First-principles data

| formula | symmetry | method | E_f [eV/atom] |
|---|---|---|---|
| Ag₂Zn₃Al₃ | C2/m | r2SCAN | 0.04 |